First-principles data

formula	symmetry	functional	result
monoclinic Li2Ag3PuO6	C2/m	r²SCAN	mh* normal to the bc plane 1.3 m0; hole eff. mass (b direction) 2.3 m0; effective mass of holes in the c direction 2.8 m0
MgRh4Zn2Sn	R-3m	r²SCAN	ε2^inter(0.5 eV) 18; ε2^inter(0.75 eV) 16; ε2^inter(1 eV) 17; ε2^inter(1.25 eV) 19; ε2^inter(1.5 eV) 19; ε2^inter(2 eV) 17